Computed values

crystal, symmetry, theory, remark, result
KTl2YBr6, R3, r²SCAN+rVV10, -, formation energy -1.6 eV/atom
thallium barium fluoride TlBa2F8, Imm2, HSE06, -, calculated gap of one spin 5.79 eV
Sr2LaRuO6, C2/m, HSE06, -, calculated band gap 2.5 eV
Fe2Ti3P6O24Te, P1, r²SCAN+U shifted to the HSE06 gap, -, calculated onset above band gap 0.01 eV; onset of direct absorption at 10 per μm 1.84 eV; direct absorption at 589 nm 0.016 per μm; efficiency of an ideal solar cell 0.5 μm thick by direct absorption 12.0 %
barium tin sulfide BaSn3S4, Cmcm, r²SCAN+rVV10, -, energy above hull 60 meV/atom; cohesive energy 4.09 eV/atom; density 4.60 g/cm³; formation energy with spin-orbit coupling -0.967 eV/atom
Ti3SiN4, Pm-3m, r²SCAN, -, colour CIELAB (L*) 85; colour CIELAB (a*) 3; colour CIELAB (b*) 21; colour CIELAB (C*) 21
thulium ruthenium oxide Tm6RuO12, R-3, r²SCAN, -, site moments without 4f moments (Ru) 1.11 μB
ordered SnTe0.25Se0.5S0.25, P2/m, r²SCAN+rVV10, "metallic, and in good metals electrons carry most of the heat", bulk over shear modulus 1.74; longitudinal sound speed 3.98 km/s; transverse sound speed 2.27 km/s; mean sound speed 2.52 km/s; Debye temperature 249 K; minimum lattice thermal conductivity 0.52 W/(m K)
Sc2Mg2PtAuZn2, P-4m2, r²SCAN, -, bulk modulus 97 GPa
Ti4SnSbN2, P-6m2, r²SCAN, -, reflectance (450 nm) 51 %; reflectance (550 nm) 50 %; reflectance (633 nm) 54 %; reflectance (650 nm) 54 %
rubidium strontium chromium fluoride RbSrCrF6, Imma, HSE06, -, calculated band gap 4.8 eV
cesium indium oxide CsInO2, Pna21, r²SCAN, -, electron mass (along b) 0.37 m_e; electron mass (along c) 0.38 m_e; electron mass (along a) 0.38 m_e
Ba-Au-In compound Ba2AuIn12, P4/nbm, r²SCAN, -, "electrons per atom (filled shells, In 5p) 2.1; band centre from the Fermi level (filled shells, In 5p) -2.88 eV"
rubidium zinc hydride Rb2ZnH4, Pnma, r²SCAN + SOC, -, valence spin splitting 0.00 meV; valence spin splitting coefficient α 0.00 eV Å; conduction spin splitting 0.00 meV; conduction spin splitting coefficient α 0.00 eV Å
Zr4InGeN2, P-6m2, r²SCAN, -, resistivity times mean free path along worst axis 31.2 ×10⁻¹⁶ Ω m²
barium indium nitride BaInN, C2/m, r²SCAN+rVV10, -, states at the Fermi level 0.26 per eV per atom
ScSbSe, P4/nmm, r²SCAN, -, nearest neighbours (Sc–Se) 2.72 Å; nearest neighbours (Sb–Sb) 2.96 Å
potassium zirconium oxide K4Zr5O12, P-3m1, r²SCAN, -, bulk over shear modulus 2.33; longitudinal sound speed 7.11 km/s; transverse sound speed 3.72 km/s; mean sound speed 4.16 km/s; Debye temperature 506 K; minimum lattice thermal conductivity 1.4 W/(m K)
lanthanum magnesium gallium selenide La3MgGaSe7, P63, r²SCAN+rVV10, -, gap slope with pressure -41.7 meV/GPa; calculated gap slope with log volume 2.16 eV; hydrostatic bulk modulus 51.8 GPa
Y-Sc-Ru compound YSc5Ru4, P4/mmm, r²SCAN, -, nearest neighbours (Sc–Ru) 2.69 Å; nearest neighbours (Y–Y) 3.23 Å
SrZnGa, C2/m, r²SCAN, -, nearest neighbours (Ga–Ga) 2.65 Å; nearest neighbours (Zn–Ga) 2.66 Å; nearest neighbours (Sr–Zn) 3.18 Å
niobium iron boride NbFeB3, Cmcm, r²SCAN, -, states at the Fermi level per eV per atom of its element (Nb 4d) 0.45; states at the Fermi level per eV per atom of its element (Fe 3d) 0.82; states at the Fermi level per eV per atom of its element (B 2p) 0.062
Ti-Zn-Ga compound Ti2ZnGa3, Cmmm, r²SCAN, -, "electrons per atom (filled shells, Ga 4p) 2.5; band centre from the Fermi level (filled shells, Ga 4p) -3.64 eV"
erbium platinum germanide ErPtGe2, Immm, r²SCAN, -, nearest neighbours (Ge–Ge) 2.36 Å; nearest neighbours (Pt–Ge) 2.47 Å; nearest neighbours (Er–Ge) 2.97 Å